Computed values

Calculations on a tin-for-carbon substitution (site 2 of 2) in 4H-silicon carbide (substitution level 1/36) with r²SCAN+D3(BJ)-ATM (remark: doubtful: the cell isn't fully relaxed) yield a substitution energy of 8.66 eV.

With r²SCAN+rVV10, we obtain for a platinum-for-iridium substitution (site 1 of 3) in Ir5Sc6Mg [C2/m] (substitution level 1/10) a substitution energy of -0.38 eV.

Calculations on a niobium-for-titanium substitution (next to 3 C and 1 N) in Ti8C3N2 [C2/m] (substitution level 1/16) with r²SCAN+rVV10+SOC (remark: doubtful: it includes the strain energy of another functional's geometry) yield a substitution energy of 0.48 eV.

With r²SCAN+SOC, we obtain for a cadmium-for-platinum substitution in L12 SnPt3 [Pm-3m] (substitution level 1/24) (remark: doubtful: it includes the strain energy of another functional's geometry) a substitution energy of 0.52 eV.